Calculated properties

Task: estimate the SevenNet-0+D3(BJ) (machine-learned potential) result for Zn₆Se₂TeS₃ [No. 1].
Answer: modulus of rigidity (Hill average) 20.47 GPa, Young's modulus (Voigt–Reuss–Hill average) 55.59 GPa, highest Γ-point phonon frequency of the simulation cell 266.6 1/cm, formation energy referenced to the Cc phases of Zn₃SeTe₂ and Zn₃SeS₂ 22.53 meV atom⁻¹, Voigt-Reuss-Hill Poisson ratio ν_VRH 0.358 and polycrystalline longitudinal elastic wave velocity v_l 4.347 km/s

Task: estimate the MACE-MPA-0 (machine-learned potential) result for MgRhPdZn [No. 216].
Answer: modulus of rigidity (Hill average) 54.20 GPa, Young's modulus (Voigt–Reuss–Hill average) 141.9 GPa, C11 165.3 GPa, C12 103.7 GPa, C44 79.10 GPa and Voigt-Reuss-Hill Poisson ratio ν_VRH 0.309

Q: What does SevenNet-0 (machine-learned potential) give for CoIrSb₂Te₂ [No. 4]?
A: The modulus of rigidity (Hill average) is 31.86 GPa, the Young's modulus (Voigt–Reuss–Hill average) is 87.18 GPa, the highest Γ-point phonon frequency of the simulation cell is 166.2 1/cm, the formation energy referenced to the P213 phases of IrSbTe and CoSbTe is -4.045 meV atom⁻¹, the Voigt-Reuss-Hill Poisson ratio ν_VRH is 0.368 and the polycrystalline longitudinal elastic wave velocity v_l is 4.011 km/s.

Task: estimate the PET-OMAD-S (machine-learned potential) result for Hf2B3C [Imm2].
Answer: modulus of rigidity (Hill average) 200.1 GPa, Young's modulus (Voigt–Reuss–Hill average) 471.6 GPa, Voigt-Reuss-Hill Poisson ratio ν_VRH 0.178, polycrystalline longitudinal elastic wave velocity v_l 6.585 km/s, S-wave velocity of the polycrystalline material 4.121 km/s and elastic-constant Debye temperature T_D 639.7 K

Task: estimate the PET-OMAD-S (machine-learned potential) result for TiIrRhGa [No. 119].
Answer: modulus of rigidity (Hill average) 94.39 GPa, Young's modulus (Voigt–Reuss–Hill average) 247.2 GPa, C11 314.6 GPa, C12 160.4 GPa, C13 175.9 GPa and C33 290.1 GPa

Q: What does DFT-LDA give for AgHg₂InTe₂Se₂ [No. 42]?
A: The modulus of rigidity (Hill average) is 14.64 GPa, the Young's modulus (Voigt–Reuss–Hill average) is 40.16 GPa, the highest Γ-point phonon frequency of the simulation cell is 194.8 1/cm, the Voigt-Reuss-Hill Poisson ratio ν_VRH is 0.372, the polycrystalline longitudinal elastic wave velocity v_l is 3.172 km/s and the S-wave velocity of the polycrystalline material is 1.433 km/s.

Q: What does EAM (force field) give for PtAl₄ [No. 166] (remark: doubtful: it relaxed to a cell whose proportions differ from the given one's by over 8%)?
A: The modulus of rigidity (Hill average) is 38.41 GPa, the Young's modulus (Voigt–Reuss–Hill average) is 102.3 GPa, the C11 is 184.7 GPa, the C12 is 94.10 GPa, the C13 is 70.81 GPa and the C33 is 111.4 GPa.

Q: What does PET-OMAD-S (machine-learned potential) give for RbAgTl₂BrCl₃ [No. 6]?
A: The modulus of rigidity (Hill average) is 4.69 GPa, the Young's modulus (Voigt–Reuss–Hill average) is 12.68 GPa, the Voigt-Reuss-Hill Poisson ratio ν_VRH is 0.352, the polycrystalline longitudinal elastic wave velocity v_l is 1.994 km/s, the S-wave velocity of the polycrystalline material is 0.952 km/s and the elastic-constant Debye temperature T_D is 100.8 K.

Q: What does MACE-MPA-0 (machine-learned potential) give for PbAg₂SiSTe₃ [No. 8]?
A: The modulus of rigidity (Hill average) is 7.50 GPa, the Young's modulus (Voigt–Reuss–Hill average) is 20.53 GPa, the Voigt-Reuss-Hill Poisson ratio ν_VRH is 0.369, the polycrystalline longitudinal elastic wave velocity v_l is 2.444 km/s, the S-wave velocity of the polycrystalline material is 1.114 km/s and the elastic-constant Debye temperature T_D is 120.7 K.

Task: estimate the MACE-MPA-0 (machine-learned potential) result for Ag6InSn [P-6m2].
Answer: modulus of rigidity (Hill average) 19.51 GPa, Young's modulus (Voigt–Reuss–Hill average) 53.12 GPa, C11 89.75 GPa, C12 53.77 GPa, C13 48.71 GPa and C33 93.22 GPa

Q: What does PET-OMAD-S (machine-learned potential) give for TlPbTeCl [No. 160]?
A: The modulus of rigidity (Hill average) is 9.39 GPa, the Young's modulus (Voigt–Reuss–Hill average) is 25.31 GPa, the C11 is 39.77 GPa, the C12 is 22.34 GPa, the C13 is 21.65 GPa and the C33 is 39.10 GPa.

Task: estimate the PET-MAD-S 1.6 (machine-learned potential) result for Cd4ZnS4Te [I-4m2].
Answer: modulus of rigidity (Hill average) 17.70 GPa, Young's modulus (Voigt–Reuss–Hill average) 48.09 GPa, C11 86.95 GPa, C12 33.71 GPa, C13 50.00 GPa and C33 70.05 GPa

Task: estimate the PET-OMAD-S (machine-learned potential) result for Ga₃Al₂AsSb₄ [No. 160].
Answer: modulus of rigidity (Hill average) 28.39 GPa, Young's modulus (Voigt–Reuss–Hill average) 71.98 GPa, C11 93.60 GPa, C12 31.98 GPa, C13 27.42 GPa and C33 104.1 GPa

Task: estimate the PET-MAD-S 1.6 (machine-learned potential) result for Hg₅SSe₄ [No. 119].
Answer: modulus of rigidity (Hill average) 12.06 GPa, Young's modulus (Voigt–Reuss–Hill average) 33.35 GPa, C11 68.69 GPa, C12 29.66 GPa, C13 43.58 GPa and C33 54.03 GPa

Task: estimate the DFT (PBEsol) result for cadmium sulfate (CdSO₄) [No. 63].
Answer: modulus of rigidity (Hill average) 27.74 GPa, Young's modulus (Voigt–Reuss–Hill average) 72.14 GPa, Voigt-Reuss-Hill Poisson ratio ν_VRH 0.300, polycrystalline longitudinal elastic wave velocity v_l 4.715 km/s and S-wave velocity of the polycrystalline material 2.518 km/s

Q: What does DFT (PBEsol) give for K₄Na₂AsBi [No. 187]?
A: The modulus of rigidity (Hill average) is 9.30 GPa, the Young's modulus (Voigt–Reuss–Hill average) is 23.16 GPa, the C11 is 30.09 GPa, the C12 is 10.93 GPa, the C13 is 6.79 GPa and the C33 is 27.56 GPa.

Task: estimate the SevenNet-0 (machine-learned potential) result for MgRuRhSi [No. 216].
Answer: modulus of rigidity (Hill average) 57.03 GPa, Young's modulus (Voigt–Reuss–Hill average) 157.0 GPa, C11 306.5 GPa, C12 164.2 GPa, C44 49.16 GPa and Voigt-Reuss-Hill Poisson ratio ν_VRH 0.376

Task: estimate the DFT (PBEsol) result for Hg₂Zn₅STe₆ [No. 160].
Answer: modulus of rigidity (Hill average) 19.60 GPa, Young's modulus (Voigt–Reuss–Hill average) 51.84 GPa, C11 75.73 GPa, C12 34.22 GPa, C13 31.70 GPa and C33 92.84 GPa

Q: What does DFT (PBEsol) give for LiSi₂P₃ [No. 44]?
A: The modulus of rigidity (Hill average) is 32.02 GPa, the Young's modulus (Voigt–Reuss–Hill average) is 82.90 GPa, the Voigt-Reuss-Hill Poisson ratio ν_VRH is 0.295, the polycrystalline longitudinal elastic wave velocity v_l is 6.916 km/s, the S-wave velocity of the polycrystalline material is 3.732 km/s and the elastic-constant Debye temperature T_D is 466.6 K.

Task: estimate the DFT (PBEsol) result for In2C3N6 [C2/m].
Answer: modulus of rigidity (Hill average) 32.31 GPa, Young's modulus (Voigt–Reuss–Hill average) 87.23 GPa, Voigt-Reuss-Hill Poisson ratio ν_VRH 0.350, polycrystalline longitudinal elastic wave velocity v_l 5.520 km/s and S-wave velocity of the polycrystalline material 2.653 km/s

Task: estimate the DFT (PBEsol) result for strontium metaphosphate (SrP₂O₆) [No. 162].
Answer: modulus of rigidity (Hill average) 86.50 GPa, Young's modulus (Voigt–Reuss–Hill average) 218.2 GPa, C11 378.3 GPa, C12 114.0 GPa and C13 61.44 GPa

Task: estimate the DFT (PBEsol) result for CsAg₂Cl₂I [No. 11].
Answer: modulus of rigidity (Hill average) 3.96 GPa, Young's modulus (Voigt–Reuss–Hill average) 10.60 GPa, Voigt-Reuss-Hill Poisson ratio ν_VRH 0.338, polycrystalline longitudinal elastic wave velocity v_l 1.840 km/s and S-wave velocity of the polycrystalline material 0.911 km/s

Task: estimate the MACE-MPA-0 (machine-learned potential) result for SrPd₂GeP [No. 107].
Answer: modulus of rigidity (Hill average) 30.73 GPa, Young's modulus (Voigt–Reuss–Hill average) 81.48 GPa, C11 126.7 GPa, C12 34.16 GPa, C13 68.28 GPa and C33 110.1 GPa

Task: estimate the DFT (PBEsol) result for Ba₄Au₂AsP [No. 10].
Answer: modulus of rigidity (Hill average) 14.26 GPa, Young's modulus (Voigt–Reuss–Hill average) 36.74 GPa, Voigt-Reuss-Hill Poisson ratio ν_VRH 0.288, polycrystalline longitudinal elastic wave velocity v_l 2.789 km/s and S-wave velocity of the polycrystalline material 1.521 km/s

Q: What does SevenNet-l3i5 (machine-learned potential) give for Hf3Ni2Cu [P4/mmm]?
A: The modulus of rigidity (Hill average) is 31.47 GPa, the Young's modulus (Voigt–Reuss–Hill average) is 88.45 GPa, the C11 is 196.6 GPa, the C12 is 134.8 GPa, the C13 is 138.6 GPa and the C33 is 185.5 GPa.

Q: What does PET-OMat-S (machine-learned potential) give for TiIrPtNi [No. 47]?
A: The modulus of rigidity (Hill average) is 124.6 GPa, the Young's modulus (Voigt–Reuss–Hill average) is 318.0 GPa, the Voigt-Reuss-Hill Poisson ratio ν_VRH is 0.276, the polycrystalline longitudinal elastic wave velocity v_l is 5.227 km/s, the S-wave velocity of the polycrystalline material is 2.905 km/s and the elastic-constant Debye temperature T_D is 400.7 K.

Q: What does PET-OMAD-S (machine-learned potential) give for Ge₂MgS₂Te [No. 156]?
A: The modulus of rigidity (Hill average) is 22.65 GPa, the Young's modulus (Voigt–Reuss–Hill average) is 58.73 GPa, the C11 is 96.68 GPa, the C12 is 35.84 GPa, the C13 is 29.58 GPa and the C33 is 61.50 GPa.

Q: What does PET-OMAD-S (machine-learned potential) give for ScTiCu₄GaAl [No. 123]?
A: The modulus of rigidity (Hill average) is 43.29 GPa, the Young's modulus (Voigt–Reuss–Hill average) is 115.7 GPa, the C11 is 200.4 GPa, the C12 is 47.19 GPa, the C13 is 104.8 GPa and the C33 is 144.5 GPa.

Task: estimate the SG4 result for In₂BSb₃ [No. 156].
Answer: modulus of rigidity (Hill average) 18.81 GPa, Young's modulus (Voigt–Reuss–Hill average) 50.26 GPa, C11 68.10 GPa, C12 39.38 GPa, C13 35.39 GPa and C33 112.8 GPa

Task: estimate the HSE06+D3(BJ) result for In₂Al₄Se₅S [No. 8].
Answer: modulus of rigidity (Hill average) 17.08 GPa, Young's modulus (Voigt–Reuss–Hill average) 43.31 GPa, highest Γ-point phonon frequency of the simulation cell 458.9 1/cm, formation energy referenced to the C2/m phases of InAl₂S₃ and InAl₂Se₃ -3.523 meV atom⁻¹ and Voigt-Reuss-Hill Poisson ratio ν_VRH 0.268

Task: estimate the PET-OMat-S (machine-learned potential) result for La₂Ag₂SiZn [No. 156].
Answer: modulus of rigidity (Hill average) 19.00 GPa, Young's modulus (Voigt–Reuss–Hill average) 51.75 GPa, C11 109.7 GPa, C12 59.46 GPa, C13 46.57 GPa and C33 65.34 GPa

Task: estimate the PET-OMAD-S (machine-learned potential) result for TaMoSi [No. 189].
Answer: modulus of rigidity (Hill average) 115.1 GPa, Young's modulus (Voigt–Reuss–Hill average) 294.4 GPa, C11 376.2 GPa, C12 144.6 GPa, C13 157.9 GPa and C33 322.7 GPa